Computed values

Calculations on diffusion of the Al vacancy along the Σ9 (221)[1-10] symmetric tilt grain boundary in CsCl-type NiAl with RPBE (remark: not checked against measurements) yield a segregation energy from the same defect in bulk NiAl (negative if bound) of -0.27 eV.